{"compound": "MoI₄ adsorbate on tetragonal MoSi₂(112) (Si termination) precovered with CH₃ at 6.5 nm⁻²", "system": "slab area 1.24 × 10⁻¹⁴ cm² per cell", "method": "rev-vdW-DF2", "remark": "the surface itself rearranges; the layer has a lower arrangement that the search missed; may include a further rebuilding of the surface", "longest Mo–I bond in the adsorbed species [Å]": 2.60}